Calculated properties

Calculations on V_O with added N near the a-HfO2/a-InGa3Zn2O8 interface (d_int = 1.4 Å (in a-InGa3Zn2O8, from interface #1)) with HSE (remark: one site in one model; includes a wider rearrangement of the stack; a lower state of another sort isn't counted; a lower structure may be missing; the passivant doesn't stay bonded at the defect; its depth differs with its charge; not checked against measurements) yield an energy of reaction for passivation, atoms referenced to N2 molecules, Fermi energy at midgap of a-InGa3Zn2O8 (negative = exothermic) of -0.79 eV and a reaction energy of passivation by NH3 with release of 3/2 H2, Fermi level at midgap of amorphous InGa3Zn2O8 (negative = exothermic) of 0.32 eV.